Within r²SCAN, Sc2Zr3Ru2 (No. 12) is found to have a nearest neighbours (Zr–Ru) of 2.66 Å and a nearest neighbours (Sc–Ru) of 2.74 Å.

C7H7NS5 (P21/c) was studied in r2SCAN+rVV10, where its nearest neighbours (C–H) equals 1.09 Å, its nearest neighbours (C–N) equals 1.15 Å, its nearest neighbours (C–C) equals 1.37 Å and its nearest neighbours (C–S) equals 1.65 Å.

RhPtCuGa (No. 216) was studied in r²SCAN, where its nearest neighbours (Pt–Cu) equals 2.59 Å, its nearest neighbours (Pt–Ga) equals 2.59 Å and its nearest neighbours (Rh–Cu) equals 2.59 Å.

Ti4Ni3Rh2 (C2/m) was studied in r²SCAN, where its nearest neighbours (Ti–Ni) equals 2.44 Å and its nearest neighbours (Ti–Rh) equals 2.55 Å.